First-principles data

r2SCAN+rVV10 predicts that the etch step Cl(g) → Cl (on its neighbour Si), with the surface's Si-Si parted (the first reaction of Cl• near the Si-Si back bond of (*Si)2(*SiH)SiCl) on H-terminated Si(100)-(2×1), one H per dimer atom (simulation cell with a 1.18 nm² cross-section parallel to the surface) (remark: not checked against measurements; the path was followed in a higher electronic state; without the halogen atom's spin-orbit coupling) has a reaction energy relative to the separated reactants of -1.74 eV. r2SCAN+rVV10//rev-vdW-DF2 gives the dissociation of adsorbed HCOOH into CHOH* and O* on Ru(10-15) carrying 0.6 p-cymene per nm² (1.69 nm² cell, cymene: p-cymene) (remark: not checked against measurements; an adsorbed state may be short-lived; the search may have missed a lower arrangement of the layer) a surface reaction energy ΔE, each adsorbate in its own cell of -0.50 eV. HSE06-D3(BJ)//r2SCAN+rVV10 with a ωB97M-V cluster correction gives the etch step (*Ge)SiH3 + *Ge-H → *Ge + *Ge + SiH4(g) (SiH4 leaving, with a neighbour's H; once the site has reacted with 2 H2) on Si0.5Ge0.5(100)-(2×1), with one H on each dimer atom (at the Si that starts bonded to H at 1.48, H at 1.48, H at 1.49 and Ge at 2.39 Å, whose 2.39 Å bond breaks, 1.22 nm² cell) (remark: r2SCAN+rVV10 missed its lab check on desorption; may include the relief of strain in an etched pit; one random arrangement of the alloy) an energy change on reaction to the separated products of 1.43 eV and a desorption energy of the gas-phase product of 0.34 eV. rev-vdW-DF2 gives H2 dissociation (H2* → 2 H*) on Mo(321) with 2.4 preadsorbed Cp ligands per nm² (1.67 nm² of surface per periodic cell) (remark: not checked against measurements; the layer has a lower arrangement that the search missed) a surface reaction energy ΔE, each adsorbate in its own cell of -1.01 eV. rev-vdW-DF2 predicts that the reaction Al(CH3CH(CH2)CH3)(Cp)* → Al(CH3CH(CH2)CH3)* + (Cp)* on Al-terminated Ni2Al3(10-11) (remark: this method puts whole depositions too far uphill) has a surface reaction energy ΔE, each adsorbate in its own cell of -0.94 eV. optB88-vdW//rev-vdW-DF2 gives the reaction CH2CH* + O* → CH2C* + OH* on the Rh(100) surface (remark: not checked against measurements) a surface reaction energy ΔE, each adsorbate in its own cell of -0.38 eV. r2SCAN+rVV10//rev-vdW-DF2 predicts that SiH3CH3* → SiH2CH3* + H* over Si-terminated tetragonal MoSi2(112) in the presence of 4.0 N(CH3)2 per nm² (1.24 nm² of surface per periodic cell) (remark: not checked against measurements) has a surface reaction energy ΔE, each adsorbate in its own cell of -0.42 eV. rev-vdW-DF2 on r2SCAN+rVV10 geometries predicts that the reaction B-O + H2 → B-H + H-O of one molecule with one B-O bond in borosilicate glass (Si30B8O72 model, Si:B = 15:4) (averaged over 3 representative bonds) (remark: the same calculation in r2SCAN+rVV10 missed its lab check on reaction energies; the glass is a bond-switching model; at some sites the attacked bond doesn't fully break) has a ΔE_rxn (vs. free molecule + empty glass, negative = favourable) of 0.93 eV.